DFT results

crystal  symmetry  system  method  remark  result
copper(II) carbodiimide  Cmcm  isolated sheet, 2-layer stack  r2SCAN+D3(BJ)  doubtful  density of states within about 0.4 eV of the Fermi level 0.198 states/eV per atom
As3 Cs2 P1 Ru4  Amm2  -  PBEsol  -  density of states within about 0.4 eV of the Fermi level 0.654 states/eV per atom; highest zone-centre vibration of the computed cell 391.8 cm⁻¹; energy of mixing from CsRu2As2 and CsRu2P2 in the I4/mmm structure -0.976 meV/atom
Al2 Mn1  Fddd  neutral C_i defect, supercell of 24 atoms  PBEsol  -  density of states within about 0.4 eV of the Fermi level 0.509 states/eV per atom; spin polarisation near the Fermi level -51.21 %; net spin moment of the cell 5.766 μB; largest spin moment on one atom 1.562 μB
LaRh3In4  Im-3m  -  LDA+SOC  -  density of states within about 0.4 eV of the Fermi level 1.174 states/eV per atom
Al2 Cu4 Sc1 Ti1  Fddd  Lu_Sc defect, sublattice concentration 1/4  HISS  -  density of states within about 0.4 eV of the Fermi level 0.234 states/eV per atom
Ge1 Mn1 Y1  Pnma  Mo_Mn defect, sublattice concentration 1/8  MS1  -  density of states within about 0.4 eV of the Fermi level 0.650 states/eV per atom; spin polarisation near the Fermi level -6.45 %; net spin moment of the cell 2.909 μB; largest spin moment on one atom 3.610 μB
Hf10 In3 Sb3  P-62m  Sn_In defect, sublattice concentration 1/6  SCAN+rVV10  -  density of states within about 0.4 eV of the Fermi level 0.605 states/eV per atom
TaMo3Se6Te2  P3m1  -  PBEsol  -  density of states within about 0.4 eV of the Fermi level 0.275 states/eV per atom; largest spin moment on one atom 0.000 μB
Ba4 Ca5  I4/mmm  neutral Ca_i defect, supercell of 27 atoms  LDA  -  density of states within about 0.4 eV of the Fermi level 1.512 states/eV per atom
Nb1 Ta1 W6  Cmmm  neutral Nb_Ta defect, supercell of 32 atoms  HSEsol  -  density of states within about 0.4 eV of the Fermi level 0.336 states/eV per atom
FePt2Ni  P4/mmm  Cd substituting for Ni, 25% Cd  r²SCAN  -  density of states within about 0.4 eV of the Fermi level 0.638 states/eV per atom; spin polarisation near the Fermi level -57.70 %; net spin moment of the cell 19.41 μB; largest spin moment on one atom 3.491 μB
tricobalt nitride  P6322  F_N defect, sublattice concentration 1/6  MS1  -  density of states within about 0.4 eV of the Fermi level 0.580 states/eV per atom; spin polarisation near the Fermi level -23.84 %; net spin moment of the cell 22.76 μB; largest spin moment on one atom 1.765 μB
Mo6IrCu  Pm-3  Li substituting for Cu, 1 in 4  r2SCAN+SOC  -  density of states within about 0.4 eV of the Fermi level 0.932 states/eV per atom
Au2 Ca1 Ga2 Sr1  C2/m  -  SOGGA  -  density of states within about 0.4 eV of the Fermi level 0.536 states/eV per atom
Al1 Co2 Ni1  R3m  Ru_Co defect (next to 9 Co and 3 Ni), dopant: Ru, 6.25%  PBEsol  -  density of states within about 0.4 eV of the Fermi level 1.071 states/eV per atom; largest spin moment on one atom 1.804 μB
C4 Si1 Ta2 Zr1  P3m1  Hf_Zr defect, sublattice concentration 1/4  r2SCAN+SOC  -  density of states within about 0.4 eV of the Fermi level 0.418 states/eV per atom